{"compound": "PbHSe", "space_group": "P2_1/c, no. 14", "method": "r2SCAN+rVV10", "hole mass (along b) [m_e]": 0.16, "hole mass (along c) [m_e]": 0.16}
{"compound": "C7H6ClNO2", "space_group": "P-1, no. 2", "method": "r2SCAN+rVV10", "hole mass (at 4° from a) [m_e]": 5.1, "hole mass (at 5° from the normal to the ac plane) [m_e]": 8.9, "hole mass (at 4° from the normal to the ab plane) [m_e]": 41}
{"compound": "Ba2NpF8", "space_group": "C2/m, no. 12", "method": "DFT (r2SCAN)", "hole mass (along b) [m_e]": 16}
{"compound": "39H-SiC", "method": "DFT (r2SCAN)", "hole mass (in the ab plane) [m_e]": 1.2, "expt.": "SiC (6H, P63mc): hole mass = 0.66 m_e (in the basal plane)"}
{"compound": "Rb3UTe4", "space_group": "P2/c", "method": "r2SCAN+rVV10", "hole mass (at 8° from the normal to the bc plane) [m_e]": 8.9, "hole mass (along b) [m_e]": 9.0, "hole mass (at 8° from c) [m_e]": 13}
{"compound": "KSr3Br7", "space_group": "C2/m, no. 12", "method": "r2SCAN+rVV10", "hole mass (along [101]) [m_e]": 1.0, "hole mass (along b) [m_e]": 7.2, "hole mass (at 15° from [10−1]) [m_e]": 31}
{"compound": "NaLaSe2", "space_group": "R-3m", "method": "r2SCAN+rVV10", "hole mass (in the ab plane) [m_e]": 2.0, "hole mass (along c) [m_e]": 0.82}
{"compound": "Hg3AsSe4I", "space_group": "P6_3mc, no. 186", "method": "r2SCAN+rVV10", "hole mass (in the ab plane) [m_e]": 2.8, "hole mass (along c) [m_e]": 0.69}
{"compound": "K3GdCl6", "space_group": "R-3, no. 148", "method": "r2SCAN+rVV10", "hole mass (in the ab plane) [m_e]": 6.8, "hole mass (along c) [m_e]": 2.6}
{"compound": "KCo(SeO4)2", "space_group": "C2/m, no. 12", "method": "r2SCAN+U", "hole mass (at 6° from a) [m_e]": 4.0, "hole mass (along b) [m_e]": 5.1, "hole mass (at 6° from the normal to the ab plane) [m_e]": 22}
{"compound": "V3O4F2", "space_group": "P-1, no. 2", "method": "r2SCAN+U", "hole mass (at 23° from [111]) [m_e]": 2.9, "hole mass (at 13° from [01−1]) [m_e]": 4.9, "hole mass (at 20° from the normal to the bc plane) [m_e]": 6.3}
{"compound": "Sr3Al3Ge2SbO14", "space_group": "P321, no. 150", "method": "DFT (r2SCAN)", "hole mass (in the ab plane) [m_e]": 11, "hole mass (along c) [m_e]": 2.9}
{"compound": "C16H19IO3S", "space_group": "P-1, no. 2", "method": "r2SCAN+rVV10", "hole mass (along b) [m_e]": 0.99}
{"compound": "C12H10Cl2HgN2", "space_group": "P-1, no. 2", "method": "r2SCAN+rVV10", "hole mass (at 6° from [011]) [m_e]": 1.2, "hole mass (at 8° from the normal to the bc plane) [m_e]": 11}
{"compound": "NaErO2", "space_group": "R-3m, no. 166", "method": "DFT (r2SCAN)", "hole mass (in the ab plane) [m_e]": 2.3, "hole mass (along c) [m_e]": 4.3}
{"compound": "Li3InAs2", "space_group": "Ibam", "method": "DFT (r2SCAN)", "hole mass (along c) [m_e]": 0.34, "hole mass (along a) [m_e]": 0.46, "hole mass (along b) [m_e]": 0.93}